AcCuBi2 [P4/nmm] by GGA-PBEsol → formation energy -0.54 eV per atom
BaCu2O2 [#69] by r²SCAN → formation energy -1.38 eV per atom